DFT results

## Ga13Pb2As12Sb3 (space group Cm), far pair
GGA-PBEsol results
length of lattice vector a: 7.233 Å
b lattice parameter: 12.54 Å
lattice parameter c: 17.00 Å
shortest Pb–Pb distance: 6.901 Å